The (1 1 1) facet of cubic aluminum (Al) in No. 225 (13.8 Å film) was studied in RPBE+D3, where its density of electronic states g(E) within roughly 0.2 eV on either side of the Fermi level equals 0.442 states/eV per atom.